We ran PBE0-D3(BJ)/SMD//B3LYP-D4 on the aqueous cleavage of the Si-N bond of Si(NHSiH3)2(OH)-NHSiH3 (a cluster model of silicon nitride) by water (helped by HF) (3 further explicit waters, etchant at 1 mol/L, associative path) (remark: this method missed its lab check; in ωB97M-V/SMD it lies below a neighboring minimum, so is no barrier from that side) and found that its ΔG(TS2, Si–N cleavage + H transfer) vs. separated reactants at 25 °C is 46.4 kJ/mol.
We ran HSE06 on r²SCAN+rVV10 geometries on lanthanum-doped Al0.67Sc0.33N, hexagonal BN-like polymorph with planarity enforced, 16.7% cation-site doping (in-plane cell vectors of the wurtzite phase's (0001) plane scaled by 0% biaxial strain, one special quasi-random Al24Sc16La8N48 cell) (remark: not checked against measurements) and found that its energy referenced to the wurtzite film is 255.2 meV per formula unit.